TiNb2Re (Fm-3m, no. 225) | DFT (r2SCAN) | formation energy: -0.20 eV per atom
MoBe4C3 (R-3m) | DFT (r2SCAN) | formation energy: -0.17 eV per atom
SrAl2As2 (R-3m, no. 166) | r²SCAN+rVV10 | formation energy: -0.82 eV per atom
Cr2GeSe4 (C2/m, no. 12) | r²SCAN+rVV10 | formation energy: -0.61 eV per atom
LiSbF4 (P21) | DFT (PBEsol) | formation energy: -2.52 eV per atom
Tl4SrS3 (I4/mcm, no. 140) | r²SCAN+rVV10 | formation energy: -0.86 eV per atom
Ba4N2ClF (R-3m, no. 166) | r²SCAN+rVV10 | formation energy: -1.84 eV per atom
Th2CTe (R-3m, no. 166) | vdW-DF3-opt2 | formation energy: -0.88 eV per atom
Cs3Zr4Se8 (R-3m, no. 166) | r²SCAN+rVV10 | formation energy: -1.61 eV per atom
BeB2 (Fmm2, no. 42) | DFT (r2SCAN) | formation energy: -0.03 eV per atom [experiment: BeB2 (phase not stated): formation enthalpy -15.5 kcal/mol, or -0.224 eV/atom (298 K)]
Bi2TeS2 (R3m, no. 160) | HSE06+D3 | formation energy: -0.35 eV per atom
Lu3Pd3GeAs2 (P3m1, no. 156), non-spin-polarized | DFT (r2SCAN) | formation energy: -1.04 eV per atom
CaMn2As2 (P63/mmc) | DFT (r2SCAN) | formation energy: -0.88 eV per atom
Li2BeCl4 (I-42m) | DFT (r2SCAN) | formation energy: -1.89 eV per atom [experiment: Li2BeCl4 (phase not stated): formation enthalpy -1320 kJ/mol (298 K)]
Ag3F2 (R32, no. 155) | DFT (r2SCAN) | formation energy: -0.73 eV per atom
Y3Ag3Hg2 (P-62m, no. 189) | r²SCAN+rVV10 | formation energy: -0.34 eV per atom